Simulation summary

Compound, System, Theory, Remark, Ionisation energy (mean of both faces) [eV], Electron affinity (mean of both faces) [eV], Calculated band gap (counting any surface states) [eV]
a free-standing (111) film of 5 cation layers cut from non-polar orthorhombic (Pbcn) ZrO2, "indexed on a 5.0 × 5.6 × 5.2 Å cell, with 1 HF taken up on each face per 48 Å² cell", r2SCAN+rVV10, not checked against measurements; the Pbcn crystal isn't quite a minimum; it may have no barrier to the lower form; sensitive to the arrangement of H; only metastable; the k-mesh can miss a band edge, 7.69, 2.89, 4.80